{"formula": "Cu adatom (single) on Cu(100), top layer Cu_3Ti in composition", "xc": "PBEsol", "remark": "the added element's arrangement is assumed", "distance to the nearest Cu atom (at the easiest hop's saddle) [Å]": 2.25, "height above the clean surface's outermost atom (at the easiest hop's saddle) [Å]": 1.73, "Bader charge (at the easiest hop's saddle) [e]": -0.23, "magnitude of its Hirshfeld spin moment (at the easiest hop's saddle) [μB]": 0.05}